Computed values

One impact of a neutral 15 eV Ar atom on a-Al2O3 with F (reconstructed) (incident at 90° to the surface plane, undeflected path 1.32 Å from F and 1.45 Å from Al, respectively 0.7 Å above and 0.5 Å below the highest host atom, depth positive below that atom, target temperature 0 K) was studied in r2SCAN molecular dynamics (remark: one trajectory, not a mean; a learned potential made the glass), where its depth of the incident particle at 1.3 fs equals -3.66 Å, its depth of the incident particle at 8.9 fs equals -3.01 Å, its depth of the incident particle at 16.7 fs equals -2.36 Å, its depth of the incident particle at 24.9 fs equals -1.72 Å, its depth of the incident particle at 34.3 fs equals -1.11 Å and its depth of the incident particle at 44.7 fs equals -0.55 Å.